Calculated properties

| Compound | Symmetry | System | Functional | Remark | Formation energy for EF in the middle of the band gap [eV] |
|---|---|---|---|---|---|
| Ba4O8RhSb | Cmmm, #65 | Ba-site vacancy, site 4j at 0 0.14 0.5, in the growth that favours it most | r2SCAN with HSE06 band edges | further charges may be stable | 1.99 |
| diamond-cubic germanium | - | Be substitutional, in the growth that favours it most | r2SCAN with HSE06 band edges | further charges may be stable | 0.54 |